Calculated properties

Mg3MoN4 (C2/m), (001) surface plane, thickness t = 12.1 Å; HISS; theoretical energy band gap: 3.61 eV